Calculated properties

Measurements on BeSe (F-43m) find a smallest direct gap of 5.5 eV (zincblende, direct gap at zone centre). Calculations on zinc-blende BeSe (F-43m) with r²SCAN+rVV10 yield a theoretical lowest direct bandgap of 4.99 eV.
Calculations on Mg3TeO6 (R-3) with r²SCAN+rVV10 yield an electron density-of-states effective mass of 0.44 mₑ, a density of states effective mass of holes m_dh of 12.74 mₑ, a minimum interband spacing to the next-higher band over near-edge electron states of 1.55 eV, an electron effective mass in the lightest direction of 0.44 mₑ, a largest principal value of the conduction-band effective mass tensor of 0.49 mₑ and an energy separation between the CBM and the opposite-spin conduction band edge of 0.00 eV.
With DFT (r2SCAN), we obtain for CoGa2 (P4/mmm) a modulus of rigidity (G) of 72 GPa and a tensile modulus of 184 GPa.
With DFT (r2SCAN), we obtain for the (111) surface of BaPb7Zr4Ti4O24 (Fmm2) a surface energy σ of 1.02 J m⁻².
With r²SCAN+U, we obtain for the (10-2) surface of CaCu2V2O8 (P21/c) a surface energy σ of 0.65 J m⁻².
With r²SCAN+rVV10, we obtain for Sr4Bi2S (I4/mmm) a density of 5.07 g/cm3, an energy above the convex hull of competing phases of 77 meV per atom and a crystal binding energy relative to isolated atoms of 3.70 eV atom⁻¹.
With DFT (r2SCAN), we obtain for ThMg15 (P-6m2) an incompressibility of 40 GPa.
With r²SCAN+U, with HSE06's ε∞, we obtain for perovskite CaMoO3 a total (electronic + ionic) dielectric constant of 23.2.